{"formula": "trigonal Cs1 O8 Sc1 Se2", "sg": "No. 164", "xc": "DFT (LDA)", "computed lowest direct bandgap [eV]": 3.643}
{"formula": "K2NiF4-type Ca2GeO4", "case": "(001) biaxial strain, ε = +0.75%", "xc": "TASK", "hole effective mass (harmonic mean over directions) [m_0]": 1.363}
{"formula": "monoclinic O3 Sb1 Sc3", "sg": "No. 12", "xc": "DFT-PBEsol", "average distance from the Sc site to the atoms in its nearest-neighbour shell [Å]": 2.081}
{"formula": "rhombohedral Al1 Cu5 Pt1", "sg": "No. 160", "xc": "PET-OMAD-S (machine-learned potential)", "volume [Å³/atom]": 12.5}
{"formula": "orthorhombic Nb1 Rb1 S3", "sg": "No. 38", "xc": "RPA@r2SCAN", "remark": "doubtful: it includes the strain energy of another functional's geometry", "formation energy per atom [eV per atom]": -1.21}
{"formula": "tetragonal Co1 Mn4 Nb5", "sg": "No. 123", "xc": "DFT (LDA)", "total magnetic moment per atom [μ_B/atom]": 0.12}
{"formula": "monoclinic Cs2 S4 Sr1 Zn2", "sg": "No. 12", "xc": "vdW-DF2", "remark": "doubtful", "hole effective mass (harmonic mean over directions) [m_0]": 0.988}
{"formula": "monoclinic Si4 Ta3 Ti2", "sg": "No. 14", "case": "at the lattice parameters of Hf2Ta3Si4", "xc": "DFT-PBEsol", "DOS near EF (about ±0.4 eV) [states/eV per atom]": 0.464}
{"formula": "monoclinic Mo3 S1 Se5", "sg": "No. 8", "case": "(001) biaxial strain, ε = -0.75%", "xc": "r2SCAN+D3(BJ)", "volume [Å³/atom]": 19.8}
{"formula": "tetragonal Al1 Ca1 Pt2 Sn1", "sg": "No. 129", "xc": "PET-MAD-S 1.6 (machine-learned potential)", "remark": "without LO-TO splitting", "maximum zone-center phonon frequency (no LO-TO splitting) [cm^-1]": 303}
{"formula": "cubic Cr1 Ge1 Mn1 V1", "sg": "No. 216", "case": "-3.6% [110] uniaxial strain", "xc": "DFT-r2SCAN", "remark": "doubtful", "total magnetic moment per atom [μ_B/atom]": 0.50}
{"formula": "monoclinic Cr1 Mo1 N2", "sg": "No. 8", "xc": "MACE-MPA-0 (machine-learned potential)", "K0 [GPa]": 319}
{"formula": "Mg2Cu3ZnO6", "sg": "Pm", "xc": "r2SCAN+rVV10", "volume [Å³/atom]": 9.7}
{"formula": "trigonal ordered MgS0.125Se0.875", "sg": "No. 156", "case": "(0001) biaxial strain, ε = -3%", "xc": "DFT-r2SCAN", "me* [m_0]": 0.23}
{"formula": "HfZrAg4", "sg": "Immm", "xc": "DFT-PBEsol", "formation energy per atom [eV per atom]": -0.09}
{"formula": "rhombohedral La1 S2 Tl1", "sg": "No. 166", "xc": "MACE-MPA-0 (machine-learned potential)", "single-crystal elastic constant C44 [GPa]": 18.02, "ν_VRH": 0.281, "longitudinal wave velocity of the polycrystalline aggregate [km s⁻¹]": 3.411, "transverse elastic wave velocity in the polycrystal [km s⁻¹]": 1.882, "Debye characteristic temperature from elastic data [K]": 201.1}